| Formula | Symmetry | Case | Theory | Electronic density of states near the Fermi level (within about 0.2 eV) [states/eV per atom] |
|---|---|---|---|---|
| NbTi2Mo5 | I4/mmm | on the lattice of NbW2Mo5 | HSE06 hybrid DFT | 0.969 |